Calculated properties

At the PBE level, V substituting for Zr in cubic BaZrO3 (Pm-3m) (1 in 8) shows a lattice parameter a of 4.198 Å, an average distance from the dopant site to its 6 nearest neighbors of 2.011 Å and a change in average atomic volume of -2.154 %.
In experiments on LaAlO3 (R-3c), a = 3.78 Å (perovskite) and the density is 6.51 g/cm³ (rhombohedral perovskite). At the PBEsol level, rhombohedral LAO shows a lattice parameter a of 5.357 Å, a unit-cell edge length c of 13.06 Å, a theoretical density of 6.566 g/cm3, a ⟨d_NN⟩ of 2.018 Å and an avg. distance from Al to its 6 NNs of 1.901 Å.
At the PET-OMat-S (machine-learned potential) level, the (11-20) surface of Cd2AsI (R3m) (thickness t = 4.5 Å) shows a surface energy σ of 0.1 J m⁻².
According to r²SCAN, a two-dimensional crystal of tungsten telluride has an average two-dimensional elastic modulus E_2D of 91.29 N/m.